Calculated properties

When a freestanding sheet of AlSb (R-3m) (1-layer slab) is calculated with DFT-LDA, the work function is 4.43 eV. As measured, AlSb (zincblende, F-43m) has a work function of 4.86 eV.